## Au2 Ir1 Mg3 [P4/mmm, #123]
PET-OMat-S (machine-learned potential) results
lowest Γ-point phonon frequency excluding acoustic modes (imaginary reported as negative): 55.67 1/cm

## O6 Pb3 Sn1 [R3, #146]
r2SCAN+rVV10 results
mean atomic volume: 17 Å³/atom

## Au1 Co1 Na2 O4 [Pm, #6]
PBEsol results
minimum distance from Au to its nearest neighbors: 1.982 Å
longest Au–neighbour distance in the first coordination sphere: 1.989 Å

## I1 O6 Sr1 Tl1 [P312, #149]
HSE06 results
remark: doubtful: two programs disagree under PBEsol
enthalpy of formation: -1.1 eV per atom

## ordered Ga0.2Al0.8N [I4/m, #87], -4.5% [100] uniaxial strain, lateral dimensions fixed
mBJ results
remark: doubtful
direction-averaged hole mass mh (harmonic mean): 0.716 m_e

## VSi2C3 [Cm]
PBEsol results
electronic DOS in a window of about ±0.4 eV centered on the Fermi energy: 0.417 states/eV per atom
near-EF spin polarization: 33.93 %
highest spin moment of any atom: 0.749 μ_B
energy per atom referenced to the Cmc21-ordered phase with 44% unlike pairs: 12.69 meV/atom

## ζ-CoZn13
HSE06 results
enthalpy of formation: 0.0 eV per atom

## Hf1 Si4 Ta2 Ti1 [Pmmm, #47]
MACE-MPA-0 (machine-learned potential) results
lowest Γ-point phonon frequency excluding acoustic modes (imaginary reported as negative): -60.95 1/cm